r²SCAN run on KBeF3 [Pm-3m] finished: V/N = 10.0 Å^3/atom
PBE run on CrPt6Ge [Fm-3m] finished: V/N = 15.3 Å^3/atom